First-principles data

With r2SCAN+rVV10, we obtain for C₇H₁₉CoN₁₂ [P1̄] a formation energy per atom of -0.02 eV per atom.
Experimentally, Na2Ge2Se5 (orthorhombic, first modification) has a density of 4.071 g/cm³ (X-ray density). With r2SCAN+rVV10, we obtain for Na₂Ge₂Se₅ [Pna2₁] an energy above the ground-state hull of 0.0 meV per atom, an E_coh per atom of 3.36 eV per atom and a mass density of 4.11 g/cm³.
Calculations on LaMo₂SbO₉ [C2/c] with r²SCAN yield a mean Bader basin volume V_Bader of La of 18.1 Å3, a mean Bader basin volume V_Bader of Mo of 11.2 Å3, a mean Bader basin volume V_Bader of Sb of 23.3 Å3 and a mean Bader basin volume V_Bader of O of 17.2 Å3.
Calculations on Ba₂AgUO₆ [C2/m] with r²SCAN yield a computed band gap of 0.58 eV.
Calculations on Ca₅Ga₂Sn₅ [C2/m] with r²SCAN yield a main component Vzz of the EFG tensor at Ga of 5.79 ×10²¹ V/m², a Ga-site field-gradient asymmetry parameter of 0.32, a magnitude of the Ga quadrupole coupling constant of 23.9 MHz and a highest ν_NQR(Ga) of 12.2 MHz.
Calculations on CsNa₂SbS₄ [I4̄2m] with r²SCAN yield a r2SCAN Eg w/o SOC of 2.79 eV.
Calculations on Ni₂RhSn [C2/m] with r²SCAN yield a formation energy per atom of -0.19 eV per atom.
Calculations on Mo2AlC MAX phase [P63/mmc] with r²SCAN yield a Fermi-level DOS projected onto Mo 4d orbitals (per eV per Mo atom) of 0.74, a Fermi-level DOS projected onto Al 3p orbitals (per eV per Al atom) of 0.10 and a Fermi-level DOS projected onto C 2p orbitals (per eV per C atom) of 0.056.
With r²SCAN, we obtain for Ce₂NbReN₆ [P2₁/c] a C_abs/V of a small sphere in water (400–700 nm) of 14 μm²/μm³ and a C_abs/V of a small sphere in water (700–1350 nm) of 7.2 μm²/μm³.
Calculations on Sr4Ta2O9 [P63/m] with r2SCAN shifted to the HSE06 gap yield an ordinary-ray index of refraction at a wavelength of 589 nm of 1.92 and an index of refraction for c-polarized light (589 nm) of 1.83.
Calculations on Cs2LiWF6 [Pmmn] with HSE yield a computed band gap of 3.72 eV.
Calculations on VRu3Ir [P21/m] with r²SCAN yield a plasma frequency of 4.02 eV, a Fermi velocity vF (rms) of 3.25 ×10⁵ m/s, an electrical resistivity times electron MFP of 11.0 ×10⁻¹⁶ Ω m², a minimum plasma energy ħω_p of 3.43 eV, a largest intraband plasma frequency of 4.76 eV and a product of resistivity and electron mean free path along the most favourable axis of 8.08 ×10⁻¹⁶ Ω m².
Calculations on V₃PdAu [I4mm] with r²SCAN yield a shortest V–V bond length of 2.57 angstrom, a distance between the nearest vanadium and palladium atoms of 2.62 angstrom and a distance between the nearest vanadium and gold atoms of 2.72 angstrom.
Calculations on Eu₃Rh₂B₂N₃ [I4/mmm] with r²SCAN yield a R at λ = 450 nm of 38 %, a R at λ = 550 nm of 42 %, a R at λ = 633 nm of 49 % and a R at λ = 650 nm of 49 %.
Calculations on KLiMnBr₆ [P312] with HSE yield a computed band gap of 1.24 eV.
With HSE, we obtain for Tl5InO4 [C2/m] a computed band gap of 0.68 eV.
Calculations on Ag3PtRh3O8 [C2/m] with r²SCAN yield an electron m* (∥ b) of 0.50 m0, an out-of-plane (⊥ ab) electron effective mass m* of 0.59 m0 and an electron m* (∥ a) of 1.4 m0.
Calculations on Rb2CuCl7 [I4/mmm] with r2SCAN+rVV10 yield a Rb 4p orbital occupancy per atom of 6.0, a Rb 4p-band center vs. VBM (occupied states) of -8.95 eV, a Cu 3d orbital occupancy per atom of 9.3, a Cu 3d-band center vs. VBM (occupied states) of -2.62 eV, a Cl 3p orbital occupancy per atom of 5.4 and a Cl 3p-band center vs. VBM (occupied states) of -1.76 eV.
Calculations on SrCa3Pu2N6 [C2/m] with r²SCAN yield a magnetisation μ0M of 0.38 T.
With r²SCAN, we obtain for Sc₃Ru₂Ir [P4/mmm] a bulk modulus of 161 GPa.
Calculations on CuGe2As3 [Cc] with r²SCAN yield a mean Bader basin volume V_Bader of Cu of 15.7 Å3, a mean Bader basin volume V_Bader of Ge of 19.7 Å3 and a mean Bader basin volume V_Bader of As of 25.6 Å3.
With r²SCAN, we obtain for CaMgRhGe2 [I-4m2] a ρλ figure of merit along the worst transport axis of 18.0 ×10⁻¹⁶ Ω m².
Calculations on Ca₆Mg₂In [P3̄m1] with r²SCAN yield a L* value of 85, a colour parameter a* of -1, a CIELAB b* (+ yellow, − blue) of 10 and a C* value in CIELAB color space of 10.
With r²SCAN, we obtain for Y₂Rh₄SnGe₃ [P4̄m2] a plasma frequency of 4.17 eV, a Fermi velocity vF (rms) of 4.94 ×10⁵ m/s, an electrical resistivity times electron MFP of 14.8 ×10⁻¹⁶ Ω m², a minimum plasma energy ħω_p of 3.47 eV, a largest intraband plasma frequency of 4.48 eV and a product of resistivity and electron mean free path along the most favourable axis of 13.0 ×10⁻¹⁶ Ω m².